DFT results

* a-SiOCN (11 at.% H, Si₄₀O₄₀N₁₈C₁₀H₁₄ supercell), reaction Si-N + HCl → Si-Cl + H-N of one molecule with one Si-N bond, one site selected as typical, initial bond length 1.72 Å, attacked Si linked to 2 O and 2 N, leaving-group N to 3 Si at 122° and 127° to the bond being broken: PBE0-D3(BJ) on r²SCAN+rVV10 geometries (remark: the glass is a bond-switching model) calculated Eg(Γ) before the molecule arrives 6.04 eV, calculated Γ-point band gap of the supercell in the pre-reaction complex 6.03 eV